{"compound": "K2GeSe3", "space_group": "P-1", "method": "r2SCAN+rVV10", "energy above hull [meV/atom]": 0.0, "cohesive energy [eV/atom]": 3.34, "density [g/cm³]": 3.49, "expt.": "density 3.48 g/cm³ (triclinic, directly measured density)"}
{"compound": "NaCr2ThO8", "space_group": "I-4m2", "method": "r2SCAN+U", "energy above hull [meV/atom]": 19, "density [g/cm³]": 4.87, "formation energy with spin-orbit coupling [eV/atom]": -2.440}